DFT results

According to harmonic transition-state theory on RPBE//rev-vdW-DF2, MoO2Cl2* → MoO2Cl* + Cl* on Mo(110) (remark: it probably has a faster way to split) has a log10 k_f(200 °C) in s⁻¹ of 7.5, a log10 k_f(300 °C) in s⁻¹ of 8.4, a log10 k_f(400 °C) in s⁻¹ of 9.0, a log10(k_rev/s⁻¹) at 300 °C, per site at unit coverages of 4.2 and a log10 of the reaction probability per incident gas molecule at 300 °C of 0.0. At the LDA level, perovskite BaTiO3 with 1 Y for Ti and 1 F for O in 8 formula units (lowest arrangement found, stress-free, space group P1, pseudocubic axes a ≤ b ≤ c) (remark: the same calculation in PBEsol on the r2SCAN+rVV10 structure missed its lab check) shows an aa component of the electronic dielectric tensor of 5.60, an ε^∞_bb of 5.54 and a high-frequency relative permittivity parallel to the c axis of 5.35. At the a collision-limit estimate on ωB97M(2)//PBE0-D3(BJ) level, the gas-phase reaction InMe2(dmp) → InMe2 + dmp (dmp: 3-dimethylaminopropyl) (remark: not checked against measurements) shows an upper bound on log10(k∞/s⁻¹) at 200 °C of -15.0, an upper bound on log10(k∞/s⁻¹) at 300 °C of -8.7 and an upper bound on log10(k∞/s⁻¹) at 400 °C of -4.3. At the r²SCAN level, a Ga atom (bonded to 4 O; to 5 O without the defect; 2.26 Å from the defect) at an O vacancy holding one H (charge +1; as H on metal; the missing O was bonded to 2 Ga and 2 Zn; nearest metals Zn at 1.7 Å, Ga at 1.7 Å, Ga at 2.3 Å, Zn at 2.6 Å and Zn at 3.6 Å) in amorphous-phase InGaZnO4 (remark: not checked against measurements; a learned potential made the glass; without the cell's charged background, about 0.2 eV higher per unit of positive charge; with the core hole its sign may differ) shows an initial-state chemical shift of the Ga 1s binding energy from its mean in the defect-free film of -0.04 eV and a ΔE_B(Ga 1s, initial state) with respect to the same site in the defect-free cell of -0.17 eV. At the ωB97X-D3(BJ) level, the reactant complex of the gas-phase abstraction Rh(cod)Cp + H → Rh(cyclo[CH2CH2CHCHCH2CHCHCH])Cp + H2 (doublet; cod: 1,5-cyclooctadiene) shows an interatomic distance R(C-H) for the bond cleaved during the reaction of 1.10 angstrom, a Mayer bond order of the C–H bond broken in the reaction of 0.94, an internuclear distance R(H–H) of the bond created by the reaction of 5.24 angstrom and a H–H Mayer bond order (bond formed in the reaction) of 0.00. At the DD-PBE0 level, interstitial hydrogen in amorphous indium gallium zinc oxide (In:Ga:Zn = 1:4:1) (model 6 (174 atoms/cell), Fermi level at E_C, reservoir ½H2) (remark: a learned potential made the glass; not checked against measurements; includes a lasting rearrangement of the glass) shows a formation energy E_f at the most favorable site for OH with two neighboring trapped electrons at charge -1 of -1.00 eV. According to B2GP-PLYP-D3(BJ)//ωB97X-D3(BJ), the gas-phase dissociation PH2Me → PHMe + H (remark: not checked against measurements) has an energy required to break the bond at T = 0 K of 3.33 eV. At the r²SCAN level, wurtzite ZnO alloyed with Mg at 33.3% of the cation sites (no applied stress, one SQS realization with cell contents Zn32Mg16O48) (remark: not checked against measurements) shows a unit-cell dimension a of 3.247 angstrom and a c lattice parameter of 5.174 angstrom. According to transition-state theory on RPBE//r²SCAN+rVV10, the reaction O-Hf(C5H5)2Cl* + H2O → O-Hf(C5H5)2(OH)* + HCl (co-reactant's ligand exchange; following O-H* + HfCp2Cl2 → O-Hf(C5H5)2Cl* + HCl; the grafted Hf is bonded to one O of the surface) on hydroxylated α-cristobalite SiO2(101) with 4.9 single silanols per nm² (in-plane supercell area 1.63 nm²) (remark: r2SCAN+rVV10 missed its lab check on barriers; a higher saddle may lie on the way; the products lie above the transition state) has a log10 of the gas-surface reaction rate in s⁻¹ per free site at a reactant gas pressure of 1 Torr and 100 °C of -8.3, a log10 of the gas-surface reaction rate in s⁻¹ per free site at a reactant gas pressure of 1 Torr and 200 °C of -6.2, a log10 of the gas-surface reaction rate in s⁻¹ per free site at a reactant gas pressure of 1 Torr and 300 °C of -4.8, a log10 of the gas-surface reaction rate in s⁻¹ per free site at a reactant gas pressure of 1 Torr and 400 °C of -3.8, a base-10 logarithm of the rate constant (s⁻¹) at 100 °C, with the adsorbed state as the initial state of -0.2 and a base-10 logarithm of the rate constant (s⁻¹) at 200 °C, with the adsorbed state as the initial state of 2.5. At the transition-state theory on PBEsol level, one adsorbed Al atom on an Ti(0001) substrate (remark: the same calculation in r2SCAN+rVV10 missed its lab check on barriers; the program warned about an electronic state; only a scale, as the barrier is under 3 kT) shows a jump rate per path along the easiest diffusion direction at 25 °C of 5.5e+11 s⁻¹, a jump rate per path along the easiest diffusion direction at 100 °C of 8.3e+11 s⁻¹, a jump rate per path along the easiest diffusion direction at 250 °C of 1.3e+12 s⁻¹ and a jump rate per path along the easiest diffusion direction at 400 °C of 1.7e+12 s⁻¹. At the ωB97M-V/SMD//B3LYP-D4 with 12 explicit outer waters level, the aqueous half-reaction [Cu(NH3)2(H2O)4]²⁺ + e⁻ ⇌ [Cu(NH3)2]⁺ + 4 H2O (remark: the method's mean absolute error on like measurements is 0.19 V) shows a standard electrode potential vs SHE of 0.17 V. According to transition-state theory on r²SCAN-D4//PBE0-D3(BJ), the gas-phase reaction Ti(NMe2)3(NEt2) → TiH(NMe2)3 + EtN=CHMe (remark: not checked against measurements) has a log10(k∞/s⁻¹) at 200 °C of -7.5, a log10(k∞/s⁻¹) at 300 °C of -3.9 and a log10(k∞/s⁻¹) at 400 °C of -1.4. At the RPBE on r²SCAN geometries level, vacancy-mediated migration of Ru in iridium [Fm-3m] (Ir-site substitutional–vacancy pair, vacancy also on the Ir site) shows a m_Ru at the TS of 0.72 μ_B. According to r²SCAN on r²SCAN+rVV10 geometries, one Ar atom in hydrogenated amorphous silicon nitride (SiN:H) with 20% H (modelled as Si44N62H26) (remark: not checked against measurements; the glass is a bond-switching model) has an insertion energy at the most favorable site (from the gas phase, negative when bound, median across 5 cells) of 0.48 eV. According to DD-RSH-CAM, a substitutional Br impurity (Br_Ge) in germanium has a d_NN(Br–Ge) at q = 0 of 2.61 angstrom, a bromine displacement from the lattice site in the 0 charge state of 0.94 angstrom, a d_NN(Br–Ge) at q = -1 of 2.48 angstrom and a bromine displacement from the lattice site in the -1 charge state of 1.43 angstrom. According to r²SCAN-D4//ωB97X-D3(BJ), the gas-phase dissociative electron attachment e⁻ + Ir(Me-amd)(C2H4) → Ir(C2H4) + Me-amd⁻ (Me-amd: N,N'-dimethylacetamidinato) (remark: not checked against measurements) has a thermochemical reaction threshold ΔE(0 K) of 2.01 eV. According to transition-state theory on optB88-vdW//r²SCAN+rVV10, the reaction C5H7O2* + H* → Hacac at a full inhibitor layer of acetylacetone (enol) (bound by Hacac + OH* → C5H7O2* + H2O; 2.8 per nm²) on Cu2O(100) with 5.6 bridging OH/nm² (model of native copper oxide) (in-plane cell area 1.43 nm²) (remark: r2SCAN+rVV10 missed its lab check on layers' densities and losses; the saddle may be that of another motion) has an Arrhenius activation energy for the forward reaction (250 °C) of 1.86 eV, a log10 of the forward rate coefficient in s⁻¹ at 250 °C of -4.7 and a log10 of the rate constant of the reverse reaction in s⁻¹ at 250 °C of 11.9. At the HSE06-D3(BJ)//r²SCAN+rVV10 level, the etch step CH3F(g) → CH3 (on 1 O) + F (on 1 Ti) (CH3F breaking its C-F bond) on SrTiO3(001) (tetragonal phase, TiO2 termination, no adsorbates) (1.21 nm² slab cell) (remark: not checked against measurements) shows an E_ads before reaction (negative = bound) of -0.64 eV and a reaction energy from the separated reactants to the product of -1.81 eV. According to LAK on r²SCAN geometries, an O atom (bonded to 1 In, 1 Ga and 1 Zn; 2.30 Å from the defect) at interstitial H (charge +1; as a hydroxyl; nearest metals Zn at 2.5 Å, In at 2.6 Å, Ga at 2.6 Å, In at 3.3 Å and Ga at 3.4 Å) in amorphous phase of In-Ga-Zn-O with 4:2:3 cation stoichiometry (remark: such values missed their lab check; a learned potential made the glass; includes a lasting rearrangement of the glass) has a ¹⁷O quadrupolar coupling constant C_Q of 3.69 MHz. At the PBEsol level, rutile TiO2 codoped with 1 Pb_Ti and 2 F_O per 8 f.u. (lowest-energy ordering found, stress-free Imm2 structure, ideal rutile setting with a ≤ b) (remark: not checked against measurements; undoped rutile TiO2 comes out much too soft; includes local shifts around the defects) shows an average Ti polar off-centering along a of 0.017 angstrom, a mean Ti polar displacement along the b axis of 0.017 angstrom, an avg. Ti polar shift ∥ c of 0.000 angstrom and an ionic polarisation (point-charge model, formal valences) of 4.7 μC/cm². At the r²SCAN level, the O interstitial solute at the 86° (8 -9 1 5)/(4 -3 -1 -15) asymmetric GB in hcp-Ru (MLFF-screened site, rank 27 out of 143 counting from the most stable, areal solute concentration 0.97 atoms/nm²) (remark: not checked against measurements) shows a solute segregation energy with respect to the most stable solute site in bulk Ru (negative for attraction) of -1.71 eV. According to rev-vdW-DF2, CH3C adsorbed on Co/Si-terminated CoSi(100) (slab cell with a surface area of 1.17 nm²) has a φ (coverage 0.9 nm⁻²) of 4.58 eV, an average net Bader charge on each adsorbate at 0.9 nm^-2 of -1.52 e, a φ (coverage 2.6 nm⁻²) of 4.27 eV, an average net Bader charge on each adsorbate at 2.6 nm^-2 of -1.52 e, a φ (coverage 4.3 nm⁻²) of 3.98 eV and an average net Bader charge on each adsorbate at 4.3 nm^-2 of -1.52 e. According to rev-vdW-DF2, Mn_4 on graphene (unreacted on the surface) (remark: the same calculation in r2SCAN+rVV10 missed its lab check) has an energy of the heaped or upright form less the flat-lying form of -1.03 eV. At the B2GP-PLYP-D3(BJ)//ωB97X-D3(BJ) level, the gas-phase ion-pair formation e⁻ + C2HF3 → CF2=CH⁺ + F⁻ + e⁻ (parent molecule: trifluoroethylene) (remark: not checked against measurements; a ground state's spin is unsure) shows a thermochemical reaction threshold ΔE(0 K) of 11.90 eV. At the a collision-limit estimate on PBE0-D3(BJ) level, the gas-phase reaction Hf(NHtBu)(NMe2)3 → Hf(NMe2)3 + NHtBu (remark: not checked against measurements) shows an upper bound on log10(k∞/s⁻¹) at 200 °C of -25.0, an upper bound on log10(k∞/s⁻¹) at 300 °C of -17.1 and an upper bound on log10(k∞/s⁻¹) at 400 °C of -11.5. According to HSE06 on r²SCAN+rVV10 geometries, La in place of Hf at the 180° domain wall on (010) in polar orthorhombic (Pca21) HfO2 (with the tetragonal pattern kept and the polar layers in register, charge -1, defect at (0, 0, 0) of the non-polar parent's cell, one defect per 106 Å² of wall, wall moving with oxygen staying in its cation tetrahedron) (remark: not checked against measurements) has a barrier to domain-wall motion in the defect-free reference, same wall area of 0.504 eV. According to B2GP-PLYP-D3(BJ)//ωB97X-D3(BJ), the gas-phase ion-pair formation e⁻ + AlMe(NCO) → Al(NCO)⁺ + CH3⁻ + e⁻ (remark: not checked against measurements) has a thermochemical reaction threshold ΔE(0 K) of 10.56 eV. At the PBE0-D3(BJ) level, the gas-phase reaction Ge(OtBu)4 + NH3 → Ge(NH2)(OtBu)3 + tBuOH shows a magnitude of the imaginary frequency at the transition state of 924 cm^-1, a length of the N-H bond being cleaved at the first-order saddle point of 1.187 angstrom, a length of the Ge-O bond being cleaved at the first-order saddle point of 2.121 angstrom, a r‡(O···H), forming of 1.300 angstrom and a r‡(Ge···N), forming of 1.970 angstrom. At the LAK on r²SCAN geometries level, an O atom (neighbours Zn at 1.94 Å (which has 4 O), In at 2.09 Å (6 O), In at 2.11 Å (5 O); 2.63 Å from the defect) at interstitial H (charge -1; as H on metal; nearest metals In at 1.8 Å, In at 2.1 Å, Zn at 2.2 Å, Zn at 2.8 Å and Ga at 3.0 Å) in amorphous In-Ga-Zn oxide (In:Ga:Zn = 4:1:1) (remark: such values missed their lab check; a learned potential made the glass; the structure isn't a minimum in HSE06; usually not the lowest form at this charge) shows a ¹⁷O quadrupolar coupling constant C_Q of 3.56 MHz and an asymmetry parameter of the nuclear quadrupole interaction of 0.66. At the B2GP-PLYP-D3(BJ)//ωB97X-D3(BJ) level, the gas-phase dissociative ionization e⁻ + BMe3(AsH3) → BMe2(AsH3) + CH3⁺ + 2 e⁻ (remark: not checked against measurements) shows a thermochemical reaction threshold ΔE(0 K) of 13.68 eV. According to r²SCAN on rescaled PBEsol geometries, cleavage through a sheet of Cu on Fe sites in the (110) plane of Fe [Im-3m] (4.55 Cu per nm² or 1 per 4 primitive cells of the plane, neutral cell, cut between atomic planes 1.97 Å apart) (remark: not checked against measurements) has a change in unrelaxed cleavage energy per Cu atom with respect to the pristine crystal of -0.61 eV, a critical cleavage stress σ_c for rigid separation, estimated at the PBEsol peak-stress opening of 29.4 GPa and a peak traction change Δσ_max/σ_max,0 relative to the pure crystal (estimated at the PBEsol peak opening) of -11.1 %. At the rev-vdW-DF2//r²SCAN+rVV10 level, the reaction N-H* + IiPr → N* and (IiPr·H)* (IiPr = 1,3-diisopropylimidazol-2-ylidene) on amorphous Si3N4, surface groups: 4.3 NH2/nm² + 4.3 NH/nm² (in-plane cell area 2.33 nm²) (remark: not checked against measurements; its edge-sharing tetrahedra may be unusually reactive; one patch of a glass that a learned potential made; the slab has a lower form) shows a reaction energy to the adsorbed products, relative to the separated reactants of -0.75 eV.